At the LDA (VWN) level, SrYPt2Ga2 (P-3m1) shows an electronic density of states near the Fermi level (within about 0.2 eV) of 0.560 states/eV per atom.
At the HSE06 hybrid DFT level, Au2Cu2SbSn (I4mm, No. 107) ((001) biaxial strain, ε∥ = +2%, ε⊥ = 0) shows an electronic density of states near the Fermi level (within about 0.2 eV) of 0.248 states/eV per atom and an avg. in-plane stress (+ = tension) of 3.458 GPa.
According to r2SCAN+rVV10, Nb2Co (I4/mcm) (+3% biaxial strain in the (110) plane, other dimensions held) has an electronic density of states near the Fermi level (within about 0.2 eV) of 0.945 states/eV per atom, a strain energy of 36.73 meV per atom and an avg. in-plane stress (+ = tension) of 11.89 GPa.
At the r2SCAN+rVV10 level, BLaNNi (P4/nmm, No. 129) shows an electronic density of states near the Fermi level (within about 0.2 eV) of 0.428 states/eV per atom.
At the DFT-LDA level, AlNbNiRu (I-4m2, No. 119) (at 2 GPa) shows an electronic density of states near the Fermi level (within about 0.2 eV) of 0.677 states/eV per atom and a Fermi-surface average of vF of 2.398 10⁵ m/s.
According to DFT-LDA, F6PdZr (R-3, No. 148) has an electronic density of states near the Fermi level (within about 0.2 eV) of 0.881 states/eV per atom.
According to vdW-DF-C09, Al2LaPt3 (P6/mmm, No. 191) (+2.25% shear deformation between [0001] and [11-20]) has an electronic density of states near the Fermi level (within about 0.2 eV) of 0.333 states/eV per atom, a strain energy of 2.015 meV per atom and a shear stress σs of 1.566 GPa.
At the LAK level, YCuNiB2C (I-4m2) shows an electronic density of states near the Fermi level (within about 0.2 eV) of 0.457 states/eV per atom.
According to HISS, CaLa2GeN (P4/mmm) (on the lattice of CaLa2SnN) has an electronic density of states near the Fermi level (within about 0.2 eV) of 0.328 states/eV per atom.
At the r2SCAN meta-GGA level, Au2CdPbS2Se2 (Fmm2) shows an electronic density of states near the Fermi level (within about 0.2 eV) of 0.352 states/eV per atom.
At the OFR2 level, Al3NbRh2 (P4/mmm, No. 123) ((001) in-plane biaxial strain of -2%) shows an electronic density of states near the Fermi level (within about 0.2 eV) of 0.403 states/eV per atom, a strain energy of 10.91 meV per atom and an avg. in-plane stress (+ = tension) of -5.618 GPa.
According to HISS, AuNi2Pt3 (P4/mmm, No. 123) (at 2.5 GPa) has an electronic density of states near the Fermi level (within about 0.2 eV) of 0.304 states/eV per atom, a spin polarisation near the Fermi level of -22.26 % and a maximum site-projected spin moment of 1.435 μ_B.
At the r2SCAN meta-GGA level, In2La5N2Y (I4/mmm, No. 139) shows an electronic density of states near the Fermi level (within about 0.2 eV) of 0.460 states/eV per atom.
At the rev-vdW-DF2 level, Hf2Mo (Cmcm) shows an electronic density of states near the Fermi level (within about 0.2 eV) of 1.044 states/eV per atom.
At the DFT (PBEsol) level, C4GeSi3Sn2 (P3m1, No. 156) shows an electronic density of states near the Fermi level (within about 0.2 eV) of 0.110 states/eV per atom, a Hill shear modulus of 77.86 GPa, an E_VRH of 196.2 GPa, an elastic tensor component C11 of 227.2 GPa, an elastic tensor component C12 of 71.15 GPa and an elastic tensor component C13 of 80.21 GPa.
According to DFT (PBEsol), Ag2CuMg (I4/mmm, No. 139) ((110) biaxial strain, ε∥ = +2.4%, ε⊥ = 0) has an electronic density of states near the Fermi level (within about 0.2 eV) of 0.301 states/eV per atom, a Fermi-surface average of vF of 12.02 10⁵ m/s, a strain energy of 11.71 meV per atom and an avg. in-plane stress (+ = tension) of 4.718 GPa.
At the r2SCAN meta-GGA level, Li3Te2 (P-3m1, No. 164) shows an electronic density of states near the Fermi level (within about 0.2 eV) of 0.610 states/eV per atom, a direction-averaged Drude plasma frequency of 3.338 eV, a Drude plasma frequency for light polarized in the basal plane of 2.517 eV, a Drude plasma energy ħω_p along the c axis of 4.557 eV, a directionally averaged resistivity–mean free path product of 19.12 10⁻¹⁶ Ω m² and a basal-plane ρλ of 30.85 10⁻¹⁶ Ω m².
According to DFT-LDA, Au4CuSn (Cmmm, No. 65) has an electronic density of states near the Fermi level (within about 0.2 eV) of 0.307 states/eV per atom.
At the optB88-vdW level, 2H-NbSe2 shows an electronic density of states near the Fermi level (within about 0.2 eV) of 0.997 states/eV per atom.
According to r2SCAN meta-GGA, ZrAuCd4 (P6/mmm) has an electronic density of states near the Fermi level (within about 0.2 eV) of 0.471 states/eV per atom.
At the HSE06 hybrid DFT level, RbTe3V (C222_1, No. 20) (fixed CsVTe3 cell) (remark: doubtful) shows an electronic density of states near the Fermi level (within about 0.2 eV) of 0.186 states/eV per atom.
According to HSE06 hybrid DFT, HfMoNb2 (P4/mmm, No. 123) (+1.5% shear deformation between [001] and [100]) has an electronic density of states near the Fermi level (within about 0.2 eV) of 0.931 states/eV per atom, a Fermi-surface average of vF of 4.712 10⁵ m/s, a strain energy of 0.221 meV per atom and a shear stress σs of 0.141 GPa.
At the TPSS level, Al2Y (P6/mmm, No. 191) ((0001) in-plane biaxial strain of -2%) shows an electronic density of states near the Fermi level (within about 0.2 eV) of 0.401 states/eV per atom, a Fermi-surface average of vF of 6.040 10⁵ m/s and an avg. in-plane stress (+ = tension) of -3.429 GPa.
At the WC level, MgAgZn2 (I-4m2) shows an electronic density of states near the Fermi level (within about 0.2 eV) of 0.246 states/eV per atom and a Fermi-surface average of vF of 10.61 10⁵ m/s.
At the r2SCAN meta-GGA level, In3NiPd2 (P-3m1, No. 164) shows an electronic density of states near the Fermi level (within about 0.2 eV) of 0.376 states/eV per atom.
At the HISS level, CSn7 (Amm2, No. 38) shows an electronic density of states near the Fermi level (within about 0.2 eV) of 0.185 states/eV per atom.
According to HSE06 hybrid DFT, CuRh3 (P4/mmm, No. 123) has an electronic density of states near the Fermi level (within about 0.2 eV) of 0.709 states/eV per atom and a Fermi-surface average of vF of 5.039 10⁵ m/s.
According to PBEsol+SOC, hexagonal B2Mg has an electronic density of states near the Fermi level (within about 0.2 eV) of 0.233 states/eV per atom and a Fermi-surface average of vF of 8.503 10⁵ m/s.
At the r2SCAN+D3(BJ) level, Mg2Ti3 (R-3m, No. 166) ((0001) in-plane biaxial strain of -1.6%) shows an electronic density of states near the Fermi level (within about 0.2 eV) of 0.976 states/eV per atom, a spin polarisation near the Fermi level of -3.98 %, a maximum site-projected spin moment of 1.008 μ_B, a strain energy of 4.834 meV per atom and an avg. in-plane stress (+ = tension) of -2.700 GPa.
At the DFT (PBEsol) level, CdSnSeTe (R-3m) (on the lattice of PbSnSeTe) shows an electronic density of states near the Fermi level (within about 0.2 eV) of 0.122 states/eV per atom.
According to PBEsol+SOC, Al2CoNi3 (P2/m, No. 10) has an electronic density of states near the Fermi level (within about 0.2 eV) of 0.834 states/eV per atom, a maximum site-projected spin moment of 1.323 μ_B and a maximum on-site orbital magnetic moment (absolute value) of 0.072 μ_B.
According to SOGGA, Al2ScSn (P4/mmm, No. 123) has an electronic density of states near the Fermi level (within about 0.2 eV) of 0.508 states/eV per atom.